Simulation summary

Q: What does HSE06+D3(BJ) give for ordered Hf₀.₅Zr₀.₅Se₅ (Amm2) (-3.6% isotropic strain within the (001) plane)?
A: The elastic strain energy is 30.71 meV atom⁻¹ and the mean in-plane stress σ∥ (positive = tensile) is -5.933 GPa.

Q: What does LDA give for ordered ZnS₀.₈Te₀.₂ (I4̄)?
A: The orientationally averaged effective hole mass (harmonic average) is 0.363 m₀.

Q: What does SCAN+rVV10 give for TiAuIn₂ (P4/mmm)?
A: The electronic DOS in a window of about ±0.2 eV centered on the Fermi energy is 0.509 states/eV per atom and the mean Fermi speed is 4.731 10⁵ m/s.

Task: estimate the r2SCAN result for W₅CoRu₅Pt (Imm2).
Answer: enthalpy of formation 0.0 eV atom⁻¹

Task: estimate the rVV10 result for C12H8AgN5O3 (C2).
Answer: enthalpy of formation -0.1 eV atom⁻¹

Task: estimate the OFR2 result for CrC₂ (P6/mmm) (remark: not the ground state).
Answer: atomic volume 8 Å3/atom

Task: estimate the PBEsol result for Sr₄Ir₄Ga₂SiGe (I4mm) (-1.2% [100] uniaxial strain).
Answer: calculated electronic band gap 0.0 eV

Q: What does PET-OMat-S (machine-learned potential) give for Ta₈Ni₃Pt (I4₁22)?
A: The enthalpy of formation is -0.3 eV atom⁻¹.